## tetragonal BaTi2As2 [I4/mmm]
DFT (r2SCAN) results
net spin moment: 0.0 μ_B/atom

## Cu6NiGeS8 [F-43m]
DFT (r2SCAN) results
net spin moment: 0.1 μ_B/atom

## monoclinic BiCo2BP2O10 [P2_1/m]
r2SCAN+U results
net spin moment: 0.0 μ_B/atom

## rhombohedral Zr2ZnGa3 [R-3m]
DFT (r2SCAN) results
net spin moment: 0.1 μ_B/atom

## hexagonal BaVSe3 [P63/mmc]
DFT (r2SCAN) results
net spin moment: 0.2 μ_B/atom

## orthorhombic GaCr2Ti2S8 [Imm2]
DFT (r2SCAN) results
net spin moment: 0.5 μ_B/atom

## rhombohedral Pd2PtAg2 [R-3m]
DFT (r2SCAN) results
net spin moment: 0.1 μ_B/atom

## triclinic Na6Ca3Mn(CO3)6F2 [P1]
r2SCAN+U results
net spin moment: 0.1 μ_B/atom

## monoclinic Li4Co3Mn(PO4)4 [Pm]
r2SCAN+U results
net spin moment: 0.1 μ_B/atom

## Ti3FeNi2 [Cmmm]
DFT (r2SCAN) results
net spin moment: 0.0 μ_B/atom

## tetragonal CsRbNpO4 [I4mm]
r2SCAN+U results
net spin moment: 0.0 μ_B/atom

## tetragonal CoFe2F8 [I-42m]
r2SCAN+U results
net spin moment: 0.0 μ_B/atom

## monoclinic NaPb2NpTe4 [P2/m]
r2SCAN+rVV10 results
net spin moment: 0.0 μ_B/atom

## cubic Mg6GaO8 [Fm-3m]
DFT (r2SCAN) results
net spin moment: 0.1 μ_B/atom

## trigonal Sc2O [P-3m1]
DFT (r2SCAN) results
net spin moment: 0.0 μ_B/atom

## rhombohedral Ni3MnCr2(PO4)6 [R3]
r2SCAN+U results
net spin moment: 0.0 μ_B/atom

## monoclinic Cs3Y2US6 [C2/m]
r2SCAN+rVV10 results
net spin moment: 0.2 μ_B/atom

## orthorhombic Sc2CoPdGa4 [Amm2]
DFT (r2SCAN) results
net spin moment: 0.0 μ_B/atom

## triclinic K2FeAlB2P4O16(OH)2 [P1]
r2SCAN+U results
net spin moment: 0.0 μ_B/atom

## orthorhombic NbVO4 [C222_1]
r2SCAN+U results
net spin moment: 0.3 μ_B/atom

## trigonal PuMg2Bi2 [P-3m1]
r2SCAN+rVV10 results
net spin moment: 1.2 μ_B/atom

## tetragonal BaFe2AmO5 [P4/mmm]
r2SCAN+U results
net spin moment: 0.0 μ_B/atom

## Ti3VC3 [Cmcm]
DFT (r2SCAN) results
net spin moment: 0.0 μ_B/atom

## tetragonal K3NpF8 [I4/mmm]
DFT (r2SCAN) results
net spin moment: 0.2 μ_B/atom